Calculated properties

hydroxylated monoclinic HfO2(-111) slab with a terminal OH density of 2.3 nm⁻² and a bridging OH density of 2.3 nm⁻², HfCl4 adsorbed on a full inhibitor layer of (dimethylamino)trimethylsilane (bound by SiMe3(NMe2) + H* → SiC3H9* + C2H7N; 3.1 per nm²), 10 Pa gas pressure, 1.31 nm² cell by transition-state theory on r2SCAN+rVV10 (remark: not checked against measurements; with estimated vibrations) → log10 of the fractional coverage of physisorbed or chemisorbed intact molecules in equilibrium with the gas at 250 °C, not counting reactions -10.2
Si(100)-(2×1), with one H on each dimer atom, carrying the product of Ru(dmbd)(CO)3 → Ru(dmbd)(CO)2* + CO, H2 adsorbed, 10 Pa gas pressure, 1.18 nm² cell by transition-state theory on HSE06-D3(BJ)//r2SCAN+rVV10 (remark: not checked against measurements) → log10 of the fractional coverage of physisorbed or chemisorbed intact molecules in equilibrium with the gas at 250 °C, not counting reactions -7.3
W native oxide, modeled as a-WO3 with 4.1 OH/nm², (2,4-dimethylpentadienyl)(ethylcyclopentadienyl)ruthenium adsorbed, 10 Pa gas pressure, 1.46 nm² cell by transition-state theory on optB88-vdW//r2SCAN+rVV10 (remark: not checked against measurements; one patch of a glass that a learned potential made) → log10 of the fractional coverage of physisorbed or chemisorbed intact molecules in equilibrium with the gas at 250 °C, not counting reactions -3.9
bare Pt(111) surface, H2O adsorbed on a full inhibitor layer of butylphosphonic acid (bound by BuPO3H2 → PC4H10O3* + ½ H2; 4.8 per nm²), 10 Pa gas pressure, 1.67 nm² cell by transition-state theory on optB88-vdW//r2SCAN+rVV10 (remark: r2SCAN+rVV10 missed its lab check on layers' densities and losses) → log10 of the fractional coverage of physisorbed or chemisorbed intact molecules in equilibrium with the gas at 250 °C, not counting reactions -8.4